monoclinic MnV(PO$_{4}$)$_{2}$ (P2$_{1}$/m); r2SCAN+U; K$_{0}$: 53 GPa
V3Cr3Sn2 (R32); r2SCAN; number of electrons in occupied 3d states per V atom: 3.9; band center ε_3d − E$_{F}$ of occupied V states: -1.70 eV; number of electrons in occupied 3d states per Cr atom: 5.1; band center ε_3d − E$_{F}$ of occupied Cr states: -2.23 eV; number of electrons in occupied 5s states per Sn atom: 1.3; band center ε_5s − E$_{F}$ of occupied Sn states: -8.71 eV